DFT results

Formula	Symmetry	Case	expt.	Theory	Result
LuHfSbO6	P312, #149	-	-	r2SCAN meta-GGA	lowest zone-center optical phonon frequency (negative if imaginary) 84.55 1/cm; direction-averaged optical dielectric constant 3.917; directionally averaged long-wavelength refractive index 1.979; signed birefringence (n_ε − n_ω) -0.163
gray elemental selenium	-	biaxially strained by +3% in the (0001) plane	unstrained Se (P3121): thermal conductivity = 2.04 W/(m K) (300 K), thermal conductivity = 0.0137 W/(cm K) (in the basal plane, 273.2 K); unstrained Se (gray, P3121): thermal conductivity = 4.52 W/(m K) (along c, 300 K)	r2SCAN+D3(BJ)	lowest zone-center optical phonon frequency (negative if imaginary) 98.14 1/cm; mean κ_lat (T = 300 K) 1.510 W m-1 K-1; in-plane (⊥ c) lattice thermal conductivity at 300 K 0.499 W m-1 K-1; lattice thermal conductivity parallel to c (300 K) 3.530 W m-1 K-1; average κ_L at 300 K (isotopically pure) 1.531 W m-1 K-1
AgScGeO4	I-4, #82	-	-	r2SCAN meta-GGA	lowest zone-center optical phonon frequency (negative if imaginary) 61.97 1/cm; direction-averaged optical dielectric constant 3.251; directionally averaged long-wavelength refractive index 1.803; signed birefringence (n_ε − n_ω) -0.032
Si3Ge7	R3m, #160	-	-	PET-OMAD-S (machine-learned potential)	lowest zone-center optical phonon frequency (negative if imaginary) 46.18 1/cm
Ca2Rh3As	R-3m, #166	biaxially strained by +0.5% in the (0001) plane	-	r2SCAN meta-GGA	lowest zone-center optical phonon frequency (negative if imaginary) 90.32 1/cm
LaYO2Te	I4mm, #107	-	-	PET-OMat-S (machine-learned potential)	lowest zone-center optical phonon frequency (negative if imaginary) 62.03 1/cm
Ga3PN2	Cmc21, #36	-	-	PET-MAD-S 1.6 (machine-learned potential)	lowest zone-center optical phonon frequency (negative if imaginary) 108.1 1/cm
Mg3Zn3S4Se2	P4mm, #99	-	-	PET-OMat-S (machine-learned potential)	lowest zone-center optical phonon frequency (negative if imaginary) -105.3 1/cm
zirconium(IV) selenide	P63mc, #186	using the TiSe2 cell parameters	-	r2SCAN+rVV10	lowest zone-center optical phonon frequency (negative if imaginary) 27.23 1/cm
KBrCl2	R-3m	on the lattice of RbBrCl2	-	DFT-LDA	lowest zone-center optical phonon frequency (negative if imaginary) 57.75 1/cm; direction-averaged optical dielectric constant 3.609; directionally averaged long-wavelength refractive index 1.900; signed birefringence (n_ε − n_ω) 0.640
inverse Heusler Fe2NiSi	-	-	-	PET-OMat-S (machine-learned potential)	lowest zone-center optical phonon frequency (negative if imaginary) 217.0 1/cm
magnesium dioxide	Immm, #71	-	-	DFT (PBEsol)	lowest zone-center optical phonon frequency (negative if imaginary) 214.1 1/cm; direction-averaged optical dielectric constant 3.056; directionally averaged long-wavelength refractive index 1.748
SrTaP2O8	C2/m, #12	using the SrVP2O8 cell parameters	-	r2SCAN meta-GGA	lowest zone-center optical phonon frequency (negative if imaginary) -40.25 1/cm
Na2MgH4	I4/mmm	-	-	PET-OMat-S+D3(BJ) (machine-learned potential)	lowest zone-center optical phonon frequency (negative if imaginary) 107.2 1/cm
Nb2TiMo	Fm-3m, #225	-	-	HSE06 hybrid DFT	lowest zone-center optical phonon frequency (negative if imaginary) 136.0 1/cm
MgAg6Al	P-6m2, #187	-	-	MACE-MPA-0 (machine-learned potential)	lowest zone-center optical phonon frequency (negative if imaginary) 43.58 1/cm